First-principles data

hybrid DFT (HSE06) gives Hf on Y's site next to N on O's site in cubic Y2O3 [Ia-3] (remark: Hf_Y–N_O(+5) may not be converged) an ε(5+/3+) − Ev of 0.99 eV and an Ec − ε(5+/3+) of 4.66 eV. r2SCAN with HSE06 band edges gives a vacant F site in AcSF [P4/nmm, tetragonal] (under the most favorable growth conditions for the defect) a formation energy at the VBM for charge state +1 of -2.25 eV, a formation energy at the VBM for charge state 0 of 0.45 eV and a formation energy at the VBM for charge state -1 of 4.00 eV. DFT (r2SCAN) gives the (221) surface plane of Mg4VN4 [P-1, triclinic] (N-terminated, with MgVN beneath, from the bulk band edges) an electron affinity χ of 3.07 eV. r2SCAN+rVV10 with HSE06 band edges predicts that Br vacancy in SrThBr6 [Pmma] (site 2f at 0.25 0.5 0.05) (remark: further charges may be stable) has an ε(1+/0) − Ev of 3.13 eV and an Ec − ε(1+/0) of 0.69 eV.